Simulation summary

r2SCAN+rVV10 predicts that a freestanding (001)-oriented tetragonal HfO2 (P42/nmc) thin film with a thickness of 6 cation layers (hkl for a 3.6 × 3.6 × 5.2 Å cell, ε_biax = +3%, bare) (remark: not checked against measurements; it may have no barrier to the lower form; only metastable) has a mean bond length in cation layer 1 (counted from the surface, mean of both faces) of 2.039 Å, a mean bond length in cation layer 2 (counted from the surface, mean of both faces) of 2.103 Å and a mean bond length in cation layer 3 (counted from the surface, mean of both faces) of 2.128 Å.